| crystal | case | theory | remark | log10 of the rate constant of crossing the barrier in s⁻¹ (25 °C) | log10 of the rate constant of crossing the barrier in s⁻¹ (250 °C) | log10 of the rate constant of crossing the barrier in s⁻¹ (600 °C) |
|---|---|---|---|---|---|---|
| amorphous SiO2 with an areal fluorine density of 4.1 atoms/nm² | etch step (*O)SiF3 + *Si-F → *O-*Si + SiF4(g) (SiF4 leaving, with a neighbour's F; once the site has reacted with 2 HF), initial coordination shell of the reacting Si: 3 F at 1.56, 1.57 and 1.57 Å plus 1 O at 1.60 Å, scissile bond 1.60 Å, supercell area 1.45 nm² | transition-state theory on rev-vdW-DF2//r2SCAN+rVV10 | r2SCAN+rVV10 missed its lab check on barriers; one patch of a glass that a learned potential made; one site of one small amorphous model; the surface is metastable, as it has a lower form | -41.1 | -18.6 | -6.7 |